RbInH2 (Cmcm) by HSE06 => formation energy -0.18 eV/atom
hexagonal intermetallic Th7Ru3 (P6_3mc) by r2SCAN => density 11.82 g/cm³, energy above competing phases -54 meV/atom, cohesive energy 6.47 eV/atom, states at Fermi level 0.91 per eV per atom
monoclinic Li2MgGeO4 (P2/m) by r2SCAN+rVV10 => formation energy -2.35 eV/atom
tetragonal titanium fluoride TiF2 (P4_2/mnm) by r2SCAN+U => density 3.56 g/cm³ [experiment: TiF2 (phase not stated): density = 3.79 g/cm³ (powder, 298 K)]
LiBaVS4 (P4/nbm) by PBE => formation energy -1.35 eV/atom
rhombohedral Gd2ThO2N2 (R-3m) by r2SCAN => largest atomic moment 6.84 μB, magnetisation 0.00 T, lead of parallel spins over the best other order -4 meV per magnetic atom
cubic zinc aluminum sulfide ZnAl2S4 (Fd-3m) by HSEsol => calculated least direct gap 3.39 eV, density 3.34 g/cm³, energy above competing phases -46 meV/atom [experiment: density = 3.306 g/cm³ (spinel, X-ray density)]
cubic perovskite RbSnBr3 by HSEsol => volume 38.1 Å³/atom